Simulation summary

## (100) KAu(SO₄)₂ surface (C2/c), top layer O, then S, O and O, from the bulk band edges
r2SCAN meta-GGA results
electron affinity (EA): 7.2 eV

## (100) orthorhombic CsCaI₃ surface, top layer 2 I, then Cs
r2SCAN+rVV10 results
surface relaxation Δz of the outer I atoms (relative to the slab center, outward positive): -0.10 angstrom